Simulation summary

1. *TiI → *Ti + *I on TiSi2(021) (C49 phase, Si-terminated, a < c < b): RPBE//rev-vdW-DF2 (remark: the surface itself rearranges) activation energy from the adsorbed reactant 1.06 eV
2. H-elimination step cyclo[C(CHCH3)CHCHCHCHCH]* → cyclo[C(CHCH2)CHCHCHCHCH]* + H* on an Mo(110) slab: r2SCAN+rVV10//rev-vdW-DF2 (remark: the same calculation in rev-vdW-DF2 missed its lab check) activation energy from the adsorbed reactant 0.36 eV